1. H diffusion along the coincidence interface of Ru(0001) with Ta-terminated WC-type TaN(0001), matched at 16:13 surface cells, rotated by 13.9°, TaN strained by 2.2% and 2.2%: DFT-PBEsol (remark: the same calculation in r2SCAN missed its lab check; an idealized interface) ΔE_seg (reference: most stable solute site in bulk Ru, negative = segregation favored) -0.43 eV
2. oxidative addition Ru(C6H6)(g) + HBr(g) → RuH(C6H6)Br(g): PBE0-D3(BJ)//ωB97X-D3(BJ) (ωB97X-V for some structures) (remark: the same calculation in ωB97M-V missed its lab check on activation energies; spin-contaminated) activation enthalpy ΔH‡ at 298 K for the singlet pathway from isolated reactants -20.6 kJ mol⁻¹
3. hydroxylated wurtzite ZnO(0001), with 5.6 bridging OH per nm², Al atom (in C4H10AlO; bonded to O and C, and to 2 O of the surface) of the adsorbed product of the step O-H* + AlMe2(OiPr) → O-AlMe(OiPr)* + CH4, coverage 0.92 per nm²: r²SCAN ΔSCF on r²SCAN+rVV10 geometries (remark: its lab check passed, but had no case like this; the slab has an unscreened polarization field; the slab's own field lowers the top's lines by roughly 0.2 eV against the substrate's; its calibration, in a metal, may not carry over; the product may have lower forms) BE(Al 2p3/2) relative to E_vac of the surface prior to adsorption (single-line experimental calibration) 76.14 eV
4. amorphous In-Zn oxide (In:Zn = 1:3), Zn atom (bonded to 4 O; 3.25 Å from the defect) at interstitial H (charge -1; as a hydroxyl; nearest metals Zn at 2.5 Å, Zn at 2.6 Å, Zn at 2.7 Å, Zn at 2.7 Å and Zn at 2.8 Å): DFT-r2SCAN (remark: not checked against measurements; a learned potential made the glass; it may ionize in a larger cell; metals trap two of the electrons, and in HSE06 such forms are almost never as stable as charge +1; includes a lasting rearrangement of the glass; without the cell's charged background, about 0.2 eV higher per unit of positive charge; with the core hole its sign may differ) initial-state zinc 1s core-electron binding energy minus its mean value in the film without defects 0.28 eV, defect-induced initial-state shift in the Zn 1s binding energy of the same atom 0.11 eV